Calculated properties

At the BEEF-vdW level, LaLiIn5 in P4/mmm, No. 123 shows a density of states within about 0.2 eV of the Fermi level of 0.472 states/eV per atom.